First-principles data

| compound | space group | system | theory | remark | result |
|---|---|---|---|---|---|
| reaction Ru(chd)* → Ru* + chd* on Al/Ru-terminated RuAl(110) | - | chd: 1,3-cyclohexadiene | r2SCAN+rVV10//rev-vdW-DF2 | the same calculation in rev-vdW-DF2 missed its lab check; the slab's lower magnetic state isn't used | activation barrier from the adsorbed reactant 0.98 eV |
| N DB with two Si back bonds near the Si₃N₄/GaN interfaces on the polar faces | - | 3.3 Å into the amorphous Si3N4 from interface 2, the N face, (000-1), of GaN against Si3N4, total charge 0, reaction: N• + H2 → N-H + H | HISS | one path at one site in one model; not checked against measurements | reaction energy from separated reactants to separated products 0.01 eV |
| alpha-cristobalite SiO₂ (101) surface carrying 4.9 × 10¹⁴ single silanols/cm² | - | band of the bend of OH bonded to Hf and Si (one mode per cell) at the reacting site after the step Hf-O-H* + Hf(NMe2)4 → Hf-O-Hf(NMe2)3* + HNMe2 (earlier: HfCl4 binds at O-H and loses Cl as HCl, then H2O replaces the grafted group's Cl with OH, releasing HCl (three times)), simulation cell of 1.6 nm² | rev-vdW-DF2 | not checked against measurements; the product may have lower forms | infrared intensity (per cell, field normal to the surface) 0.2 km/mol |
| Ga vacancy near the interface between Al₂O₃ and In₀.₅Ga₀.₅As(110) | - | 9.1 Å from interface 2 on the In₀.₅Ga₀.₅As side, lower In₀.₅Ga₀.₅As (110) abutting Al₂O₃, 4×As coordination | HSE06 | one site in one model; this method missed its lab check | isotropic As-75 hyperfine coupling of the atom with the most spin (charge state -2) 351.1 MHz |
| monoclinic ZrO₂ | - | Si replacing Zr next to C replacing O, charge +1, spin 1/2, on the O site with 4 Zr at a mean 2.21 Å, about C1 symmetry, nucleus: Zr with 7 O at 2.02 to 2.41 Å, 3.39 Å from the atom with the most spin | DD-PBE0 on HSE06 geometries | this charge is never the stable one; the isotropic part is numerically unsure by about 3 MHz; the isotropic part lacks core polarization | isotropic ⁹¹Zr hyperfine coupling a -6.30 MHz |
| Si(111), with one OH on each top Si atom | - | ordered monolayer of the aminosilane C8H21NSi (O-H* + R-SiMe2(NMe2) → O-SiMe2R* + HNMe2, R = butyl), 2.61 molecules per nm², 1 per cell | optB88-vdW on rev-vdW-DF2 geometries | not checked against measurements | reaction energy per molecule (from the uncoated surface and the gas, negative if favourable) -1.26 eV |
| non-crystalline In–Ga–Zn oxide with [In]:[Ga]:[Zn] = 4:1:1 | - | O atom (neighbours Ga at 1.88 Å (which has 4 O), Ga at 1.96 Å (4 O), Zn at 2.15 Å (3 O), In at 2.16 Å (5 O); 2.33 Å from the defect) at an O vacancy (charge 0; the missing O was bonded to 2 In, 1 Ga and 1 Zn; nearest metals Zn at 1.7 Å, Ga at 2.0 Å, In at 2.4 Å, In at 2.6 Å and Ga at 3.2 Å) | r2SCAN ΔSCF | not checked against measurements; a learned potential made the glass | core-level O 1s binding-energy shift (relative to its element's mean in the defect-free film) 1.24 eV |
| AlN(10-10) surface with each top-layer Al capped by one NH₂ and each top-layer N by one H | - | band of the Al-N stretch of NH2 bonded to Al (one mode per cell) at the reacting site after the step N-H* + Hf(NEtMe)4 → N-Hf(NEtMe)3* + HNEtMe, simulation cell of 0.9 nm² | r2SCAN+rVV10 | noisy force constants; the product may have lower forms | Cartesian force constant between the bond's two atoms (along the bond) 15.8 eV/Å² |
| adsorbate-free buckled-dimer Ge(100)-p(2×2) surface | - | one impact of a neutral 15 eV Ar atom, launched straight down at a 0 K slab, toward a spot 0.1 Å from the highest Ge atom, on a line 0.10 Å from a top Ge and 1.87 Å from another Ge 1.6 Å below the top | r2SCAN molecular dynamics | not checked against measurements; the slab is thin for this impact; one trajectory, not a mean | kinetic energy of the reflected Ar 0.96 eV; share of its energy that the reflected Ar keeps 6.4 %; exit angle of the reflected Ar (from the normal) 18 degrees; scattering angle of the reflected Ar (from its incident direction) 162 degrees |
| hexagonal BN | - | N-on-B antisite next to Al replacing B, at the measured lattice, charge +1, spin 1/2, about C1 symmetry, nucleus: B with 3 N at 1.43 to 1.47 Å, 2.48 Å from the atom with the most spin | HSE06 | in a test radical the isotropic part was over 25% off the all-electron value | isotropic ¹¹B hyperfine coupling a -2.82 MHz; axial ¹¹B hyperfine coupling b (A∥ = a + 2b) -0.71 MHz |
| intermediate in the aqueous cleavage of the Si-H bond of Si(SiH3)3-H (a cluster model of silicon) by HF2⁻ | - | 2 further explicit waters, etchant at 1 mol/L, associative path; at this point: adduct | ωB97M-V/SMD//B3LYP-D4 | - | Si-H Wiberg bond order (bond to the leaving group) 0.90; intrinsic atomic orbital charge on the central Si 0.35 e; intrinsic atomic orbital charge on the leaving H -0.15 e; Si-F Wiberg bond order (new bond) 0.26 |
| non-crystalline In–Ga–Zn oxide with [In]:[Ga]:[Zn] = 5:1:6 | - | Zn atom (neighbours O at 1.83, 1.90 and 1.91 Å; nearest metal Ga at 2.82 Å; 2.56 Å from the defect) at an O vacancy (charge +2; the missing O was bonded to 4 Zn; nearest metals Zn at 2.5 Å, Zn at 2.6 Å, Zn at 2.6 Å, Zn at 2.9 Å and Zn at 3.0 Å) | r2SCAN | such values missed their lab check; a learned potential made the glass | quadrupole coupling C_Q of ⁶⁷Zn 50.9 MHz; field-gradient asymmetry η 0.48 |
| hafnon (HfSiO₄) | - | O vacancy next to Ti replacing Hf, charge +1, spin 1/2, about Cs symmetry, nucleus: Ti with 7 O at 2.02 to 2.50 Å, part of the defect and with the most spin | PBEsol on HSE06 geometries | not checked against measurements | quadrupole coupling eQVzz/h of ⁴⁷Ti -32.0 MHz |
| gaseous Ge(GeH3)Cl3 | - | name: trichloro(germyl)germane | G0W0@ωB97X-D3(BJ)//ωB97X-D3(BJ) | - | binding energy of occupied level 7 (counted from the highest, with levels of like energy grouped) 17.6 eV; binding energy of occupied level 8 (counted from the highest, with levels of like energy grouped) 19.7 eV |
| the reaction SiF(CH3)2* → SiFCH3* + CH3* on Pt(111) | - | - | rev-vdW-DF2 | this method missed its lab check | activation barrier from the adsorbed reactant 0.42 eV |
| cyclo[C(CHO)CHCHCHCH]* on Ir(100) | - | - | rev-vdW-DF2 | this method missed its lab check | formation energy (against H2O(g), CH4(g) and H2(g)) 4.63 eV |
| hydroxylated anatase TiO₂(001) at a terminal OH coverage of 4.7 nm⁻² | - | C atom (in C11H24N3Zr; bonded to 3 H and N; one of 6 alike) of reacted ZrCp(NMe2)3 (turned into C11H24N3Zr (with H from the slab, on O)), adsorbate coverage of 0.78 per nm² | HSE06 ΔSCF on r2SCAN+rVV10 geometries | not checked against measurements; the real surface's full reconstruction is left out; other products may be lower | core-level C 1s binding-energy shift (relative to C bonded to 3 H and N in gaseous ZrCp(NMe2)3) -0.14 eV |
| polar orthorhombic HfO₂ | Pca2₁, orthorhombic | Si replacing Hf next to Mg replacing Hf, charge -3, spin 1/2, about C1 symmetry, nucleus: Hf with 7 O at 2.08 to 2.21 Å, 3.3 Å from the atom with the most spin | DD-PBE0 on HSE06 geometries | the electron may be partly the host's own | net spin on the atom (in its Voronoi cell) 0.005 electrons |
| Ru(CH2CHCHCH2)(PhEt) adsorbed on Ru(0001) precovered with 7.5 O per nm² | - | 1.59 nm² cell, PhEt: ethylbenzene | r2SCAN+rVV10//rev-vdW-DF2 | the same calculation in rev-vdW-DF2 missed its lab check on clean surfaces; an adsorbate's ring lies on the surface, and has nearly left its metal; an adsorbed state may be short-lived; a bond is so stretched that an adsorbate may be little more than its pieces | change in adsorption energy from the clean surface (positive if weaker) 1.16 eV |
| BiSbTe₃ | P2/m, monoclinic | interstitial Zn, atomically ordered alloy | DD-RSH-CAM | an unsure finite-size correction; a lower state may be missing; spin-orbit coupling matters here, and is left out; this method missed its lab check | transition level above valence band (+2/0) 0.30 eV; transition level below conduction band (+2/0) 0.17 eV |
| gas-phase ligand exchange MoH2Cp2 + Al(N(CH3)2)3 → MoH(N(CH3)2)Cp2 + AlH(N(CH3)2)2 | - | - | ωB97X-D3(BJ) | - | Mo-H distance (reacting bond in the first reactant) 1.67 Å; Mo-H Mayer bond order (reacting bond in the first reactant) 0.84; Hirshfeld charge on the Mo in the first reactant 0.35 e; Al-N distance (reacting bond in the second reactant) 1.78 Å; Al-N Mayer bond order (reacting bond in the second reactant) 1.11; Hirshfeld charge on the Al in the second reactant 0.58 e |
| homogeneous gas-phase protolytic reaction between Ta(CH₃O)₂F₃ and CH₃OH producing Ta(CH₃O)₃F₂ and HF | - | - | ωB97X-D3(BJ) | - | Ta-O distance (new bond in the first product) 1.88 Å; Ta-O Mayer bond order (new bond in the first product) 1.13; Hirshfeld charge on the Ta in the first product 0.90 e; H-F distance (new bond in the second product) 0.93 Å; H-F Mayer bond order (new bond in the second product) 0.97 |
| non-crystalline In–Ga–Zn oxide with [In]:[Ga]:[Zn] = 2:1:3 | - | O atom (bonded to 2 In and 1 Ga; to 3 In and 1 Ga without the defect; 3.93 Å from the defect) at interstitial H (charge -1; as a hydroxyl; nearest metals Zn at 2.5 Å, In at 2.7 Å, Zn at 2.7 Å, Zn at 2.8 Å and In at 3.1 Å) | HSE06 on r2SCAN geometries | such values missed their lab check; a learned potential made the glass; metals trap two of the electrons, and in HSE06 such forms are almost never as stable as charge +1; includes a lasting rearrangement of the glass | quadrupole coupling C_Q of ¹⁷O 4.76 MHz |
| the reaction Rh(acac)(CO)2* → Rh(acac)(CO)* + CO* on Rh(211) precovered with 4.5 Si per nm² | - | 1.78 nm² cell, acac: acetylacetonate | harmonic transition-state theory on optB88-vdW//rev-vdW-DF2 | the same calculation in rev-vdW-DF2 missed its lab check on clean surfaces' barriers; may be too fast, as any rise to the separated fragments isn't counted | log10 of the forward rate constant in s⁻¹ (200 °C) 3.7; log10 of the forward rate constant in s⁻¹ (300 °C) 5.1; log10 of the forward rate constant in s⁻¹ (400 °C) 6.1; log10 of the reaction probability per collision from the gas (300 °C) 0.0 |